w-CoO(0001) with a bridging OH density of 5.7 × 10¹⁴ cm⁻² (Co native oxide model), reaction O-H* + MoO2Cl2 → O-MoO2Cl* + HCl at a full inhibitor layer of butylphosphonic acid (bound by BuPO3H2 → PC4H10O3* + H*; 2.8 per nm²), less one molecule per cell,, surface cell area 1.40 nm², p = 10 Pa by transition-state theory on optB88-vdW//r2SCAN+rVV10 (remark: not checked against measurements; this method nearly closes the oxide's gap; with estimated vibrations) -> log10(net TOF / s⁻¹) at 250 °C, without competing reactions 4.2, log10(net TOF / s⁻¹) at 400 °C, without competing reactions 4.2, log10(net TOF / s⁻¹) at 550 °C, without competing reactions 4.1
TiN (100), bare, reaction [C4H4N]* + MoO2Cl2 → Cl* + [C4H4N]MoO2Cl* at a full inhibitor layer of pyrrole (bound by pyrrole → C4H4N* + ½ H2; 3.9 per nm²), less one molecule per cell,, surface cell area 1.78 nm², p = 10 Pa by transition-state theory on rev-vdW-DF2//r2SCAN+rVV10 (remark: not checked against measurements; from a constrained structure, not a true saddle; in the adsorbed product the ligand only bridges to the surface; no saddle was found; the product can fall back, so it assumes a further step that takes 1 s; with estimated vibrations) -> log10(net TOF / s⁻¹) at 250 °C, without competing reactions 0.5, log10(net TOF / s⁻¹) at 400 °C, without competing reactions 0.4, log10(net TOF / s⁻¹) at 550 °C, without competing reactions 0.3
a-HfO2 (6.7 OH/nm²), reaction O-H* + InCp → O-In* + CpH (InCp = (cyclopentadienyl)indium) at a full inhibitor layer of (dimethylamino)trimethylsilane (bound by SiMe3(NMe2) + H* → SiC3H9* + C2H7N; 2.5 per nm²), surface cell area 1.19 nm², p = 10 Pa by transition-state theory on ωB97M-V//r2SCAN+rVV10 (remark: not checked against measurements; one patch of a glass that a learned potential made; with estimated vibrations) -> log10(net TOF / s⁻¹) at 150 °C, without competing reactions -6.7, log10(net TOF / s⁻¹) at 250 °C, without competing reactions -5.4, log10(net TOF / s⁻¹) at 350 °C, without competing reactions -4.4
Co(0001), with a full layer of H in fcc hollows, reaction Ru(EtCp)2 → C14H17Ru* + H* (by C-H scission; Ru(EtCp)2 = bis(ethylcyclopentadienyl)ruthenium), 0.84 nm² cell, gas at 10 Pa by transition-state theory on r2SCAN+rVV10 (remark: this method missed its lab check on sticking probabilities; another reaction may be faster; assumes that the H is carried off; crowded by its periodic images) -> log10(net TOF / s⁻¹) at 150 °C, without competing reactions -12.1, log10(net TOF / s⁻¹) at 250 °C, without competing reactions -10.0, log10(net TOF / s⁻¹) at 350 °C, without competing reactions -8.5, log10(net TOF / s⁻¹) at 450 °C, without competing reactions -7.4
clean W(110), reaction [C5H7O2]* + WF6 → F* + [C5H7O2]WF5* at a full inhibitor layer of acetylacetone (enol) (bound by Hacac → C5H7O2* + ½ H2; 2.7 per nm²), surface cell area 1.48 nm², p = 10 Pa by transition-state theory on rev-vdW-DF2//r2SCAN+rVV10 (remark: not checked against measurements; the adsorbed precursor is ionized, so this holds only at about one per cell; the product can fall back, so it assumes a further step that takes 1 s; with estimated vibrations) -> log10(net TOF / s⁻¹) at 250 °C, without competing reactions -13.8, log10(net TOF / s⁻¹) at 400 °C, without competing reactions -13.6, log10(net TOF / s⁻¹) at 550 °C, without competing reactions -13.4
clean Cu(111), reaction Ta(NtBu)(NMe2)3 → Ta(NtBu)(NMe2)2* + NMe2* (Ta(NtBu)(NMe2)3 = (tert-butylimido)tris(dimethylamido)tantalum) at a full inhibitor layer of butanethiol (bound by BuSH → C4H9S* + ½ H2; 6.1 per nm²), surface cell area 1.48 nm², p = 10 Pa by transition-state theory on rev-vdW-DF2//r2SCAN+rVV10 (remark: not checked against measurements; a higher saddle may lie on the way; a product has no bond to the surface, and might desorb; a surface atom is drawn up, over an unknown barrier; from a constrained structure, not a true saddle; includes a rearrangement of the surface; the product can fall back, so it assumes a further step that takes 1 s; with estimated vibrations) -> log10(net TOF / s⁻¹) at 150 °C, without competing reactions -31.5, log10(net TOF / s⁻¹) at 250 °C, without competing reactions -28.5, log10(net TOF / s⁻¹) at 350 °C, without competing reactions -26.5
bare TaN(100) (cubic, distorted), reaction Hacac → C5H8O2* (in which its C bonds to the surface's N; Hacac = acetylacetone (enol)), surface cell area 1.54 nm², p = 10 Pa by transition-state theory on optB88-vdW//r2SCAN+rVV10 (remark: r2SCAN+rVV10 missed its lab check on sticking probabilities; a structure isn't fully relaxed; its electronic state is in doubt; the ideal slab's distortion is peculiar to this cell; the product can fall back, so it assumes a further step that takes 1 s; with estimated vibrations) -> log10(net TOF / s⁻¹) at 150 °C, without competing reactions -13.2, log10(net TOF / s⁻¹) at 250 °C, without competing reactions -10.7, log10(net TOF / s⁻¹) at 350 °C, without competing reactions -9.0, log10(net TOF / s⁻¹) at 450 °C, without competing reactions -7.8
a-SiO2 (4.1 OH/nm²), reaction O-H* + Co(iPr-amd)2 → O-Co(iPr-amd)* + HiPr-amd (Co(iPr-amd)2 = bis(N,N'-diisopropylacetamidinato)cobalt) at a full inhibitor layer of (dimethylamino)trimethylsilane (bound by SiMe3(NMe2) + H* → SiC3H9* + C2H7N; 2.8 per nm²), less one molecule per cell,, surface cell area 1.45 nm², p = 10 Pa by transition-state theory on optB88-vdW//r2SCAN+rVV10 (remark: not checked against measurements; one patch of a glass that a learned potential made; the slab has a lower form; with estimated vibrations) -> log10(net TOF / s⁻¹) at 150 °C, without competing reactions 2.8, log10(net TOF / s⁻¹) at 250 °C, without competing reactions 2.0, log10(net TOF / s⁻¹) at 350 °C, without competing reactions 0.9
amorphous WO3 with 4.1 OH per nm² (a model of tungsten's native oxide), reaction [C2H5O]* + MoCl5 → Cl* + [C2H5O]MoCl4 at a full inhibitor layer of ethanol (bound by EtOH + OH* → C2H5O* + H2O; 3.4 per nm²), 1.46 nm² cell, gas at 10 Pa by transition-state theory on r2SCAN+rVV10 (remark: not checked against measurements; a higher saddle may lie on the way; an unconfirmed saddle; one patch of a glass that a learned potential made; with estimated vibrations) -> log10(net TOF / s⁻¹) at 250 °C, without competing reactions -9.5, log10(net TOF / s⁻¹) at 400 °C, without competing reactions -7.5, log10(net TOF / s⁻¹) at 550 °C, without competing reactions -6.1
clean Pt(111), reaction Ru(acac)2(CO)2 → Ru(acac)(CO)2* + acac* (Ru(acac)2(CO)2 = bis(acetylacetonato)dicarbonylruthenium), surface cell area 1.67 nm², p = 10 Pa by transition-state theory on optB88-vdW//r2SCAN+rVV10 (remark: r2SCAN+rVV10 missed its lab check on sticking probabilities; a higher saddle may lie on the way; its electronic state is in doubt; the adsorbed molecule has a nearly broken bond; the product can fall back, so it assumes a further step that takes 1 s; the saddle may be that of another motion; with estimated vibrations) -> log10(net TOF / s⁻¹) at 150 °C, without competing reactions 0.4, log10(net TOF / s⁻¹) at 250 °C, without competing reactions 0.1, log10(net TOF / s⁻¹) at 350 °C, without competing reactions 0.0, log10(net TOF / s⁻¹) at 450 °C, without competing reactions -1.1
a-Ta2O5 (4.7 OH/nm²), reaction O-[C5H13O2Si]* + MoCl5 → O-MoCl4* + [C5H13O2Si]Cl at a full inhibitor layer of trimethoxy(propyl)silane (bound by Si(nPr)(OMe)3 + H* → SiC5H13O2* + CH4O; 1.6 per nm²), surface cell area 1.27 nm², p = 10 Pa by transition-state theory on optB88-vdW//r2SCAN+rVV10 (remark: not checked against measurements; an unconfirmed saddle; one patch of a glass that a learned potential made; the slab has a lower form; with estimated vibrations) -> log10(net TOF / s⁻¹) at 250 °C, without competing reactions -5.4, log10(net TOF / s⁻¹) at 400 °C, without competing reactions -4.3, log10(net TOF / s⁻¹) at 550 °C, without competing reactions -3.6
clean Ru(0001), reaction Ru(tmm)(CO)3 → Ru(tmm)(CO)2* + CO* (Ru(tmm)(CO)3 = tricarbonyl(trimethylenemethane)ruthenium) at a full inhibitor layer of butylsilane (bound by SiH3(nBu) → SiC4H10* + H2; 6.3 per nm²), surface cell area 1.57 nm², p = 10 Pa by transition-state theory on optB88-vdW//r2SCAN+rVV10 (remark: not checked against measurements; from a constrained structure, not a true saddle; other bonds change too; the final products' energy is unknown; the inhibitors move aside, over an unknown barrier; the reference layer relaxed to a lower form; with estimated vibrations) -> log10(net TOF / s⁻¹) at 150 °C, without competing reactions -87.2, log10(net TOF / s⁻¹) at 250 °C, without competing reactions -70.8, log10(net TOF / s⁻¹) at 350 °C, without competing reactions -59.6
hydroxylated monoclinic ZrO2(-111), with 4.5 bridging OH per nm², reaction Ru(tmm)(CO)3 → Ru(tmm)(CO)2* + CO (Ru(tmm)(CO)3 = tricarbonyl(trimethylenemethane)ruthenium) at a full inhibitor layer of ethanol (bound by EtOH + OH* → C2H5O* + H2O; 4.5 per nm²), 1.33 nm² cell, gas at 10 Pa by transition-state theory on r2SCAN+rVV10 (remark: not checked against measurements; a higher saddle may lie on the way; from a constrained structure, not a true saddle; other bonds change too; the constraint may raise the top; with estimated vibrations) -> log10(net TOF / s⁻¹) at 150 °C, without competing reactions -33.4, log10(net TOF / s⁻¹) at 250 °C, without competing reactions -27.2, log10(net TOF / s⁻¹) at 350 °C, without competing reactions -22.9
amorphous Al2O3 with 7.2 OH per nm², reaction MoCl5 → MoCl4* + Cl* at a full inhibitor layer of benzoic acid (bound by PhCOOH + OH* → C7H5O2* + H2O; 4.5 per nm²), 1.11 nm² cell, gas at 10 Pa by transition-state theory on rev-vdW-DF2//r2SCAN+rVV10 (remark: not checked against measurements; from a constrained structure, not a true saddle; one patch of a glass that a learned potential made; the final products' energy is unknown; the slab has a lower form; with estimated vibrations) -> log10(net TOF / s⁻¹) at 250 °C, without competing reactions -46.8, log10(net TOF / s⁻¹) at 400 °C, without competing reactions -36.9, log10(net TOF / s⁻¹) at 550 °C, without competing reactions -30.6
non-crystalline Si3N4 with 4.3 surface NH2 and 4.3 surface NH per square nanometer, reaction N-[C6H12BO2]* + HfCl4 → N-HfCl3* + [C6H12BO2]Cl at a full inhibitor layer of pinacolborane (bound by HBpin + H* → BC6H12O2* + H2; 1.7 per nm²), surface cell area 1.16 nm², p = 10 Pa by transition-state theory on rev-vdW-DF2//r2SCAN+rVV10 (remark: not checked against measurements; an unconfirmed saddle; its edge-sharing tetrahedra may be unusually reactive; one patch of a glass that a learned potential made; the slab has a lower form; with estimated vibrations) -> log10(net TOF / s⁻¹) at 150 °C, without competing reactions -7.3, log10(net TOF / s⁻¹) at 250 °C, without competing reactions -4.8, log10(net TOF / s⁻¹) at 350 °C, without competing reactions -4.2
disordered RuO2 layer on Ru(0001), with 3.8 OH per nm² (a model of ruthenium's native oxide), reaction Ru(acac)3 → C15H20O6Ru* + H* (by C-H scission; Ru(acac)3 = tris(acetylacetonato)ruthenium), surface cell area 1.57 nm², p = 10 Pa by transition-state theory on r2SCAN+rVV10 (remark: this method missed its lab check on sticking probabilities; a by-product's leaving isn't counted; a product has no bond to the surface, and might desorb; one patch of a glass that a learned potential made; the product can fall back, so it assumes a further step that takes 1 s; with estimated vibrations) -> log10(net TOF / s⁻¹) at 150 °C, without competing reactions -7.2, log10(net TOF / s⁻¹) at 250 °C, without competing reactions -6.4, log10(net TOF / s⁻¹) at 350 °C, without competing reactions -8.0, log10(net TOF / s⁻¹) at 450 °C, without competing reactions -9.3
Si0.5Ge0.5(100) surface with each dimer's Si bearing OH and its Ge bearing H, on alternate sides of the dimer row, reaction O-[C3H9Si]* + Ru(EtCp)2 → O-Ru(EtCp)* + [C3H9Si]EtCp (Ru(EtCp)2 = bis(ethylcyclopentadienyl)ruthenium) at a full inhibitor layer of (dimethylamino)trimethylsilane (bound by SiMe3(NMe2) + H* → SiC3H9* + C2H7N; 3.3 per nm²), less one molecule per cell,, surface cell area 1.22 nm², p = 10 Pa by transition-state theory on rev-vdW-DF2//r2SCAN+rVV10 (remark: not checked against measurements; from a constrained structure, not a true saddle; one random arrangement of the alloy; the final products' energy is unknown; with estimated vibrations) -> log10(net TOF / s⁻¹) at 150 °C, without competing reactions -54.4, log10(net TOF / s⁻¹) at 250 °C, without competing reactions -44.4, log10(net TOF / s⁻¹) at 350 °C, without competing reactions -37.6
a-Si2N2O (NH2: 1.7 nm⁻², OH: 3.4 nm⁻², NH: 3.4 nm⁻²), reaction O-H* + Hf(MeCp)2Me(OMe) → O-Hf(MeCp)2Me* + MeOH (Hf(MeCp)2Me(OMe) = methoxo(methyl)bis(methylcyclopentadienyl)hafnium), surface cell area 1.18 nm², p = 10 Pa by transition-state theory on rev-vdW-DF2//r2SCAN+rVV10 (remark: this method missed its lab check on sticking probabilities; its edge-sharing tetrahedra may be unusually reactive; one patch of a glass that a learned potential made; the slab has a lower form) -> log10(net TOF / s⁻¹) at 150 °C, without competing reactions 0.1, log10(net TOF / s⁻¹) at 250 °C, without competing reactions -0.7, log10(net TOF / s⁻¹) at 350 °C, without competing reactions -1.2, log10(net TOF / s⁻¹) at 450 °C, without competing reactions -1.6
4H-SiC(0001), with one H on each top Si atom, reaction Si-H* + MoCl5 → Si-MoCl4* + HCl, 0.98 nm² cell, gas at 10 Pa by transition-state theory on rev-vdW-DF2//r2SCAN+rVV10 (remark: this method missed its lab check on sticking probabilities; from a constrained structure, not a true saddle; on the hexagonally stacked one of this polytype's two terraces; with estimated vibrations) -> log10(net TOF / s⁻¹) at 150 °C, without competing reactions -21.7, log10(net TOF / s⁻¹) at 250 °C, without competing reactions -17.7, log10(net TOF / s⁻¹) at 350 °C, without competing reactions -15.0, log10(net TOF / s⁻¹) at 450 °C, without competing reactions -13.0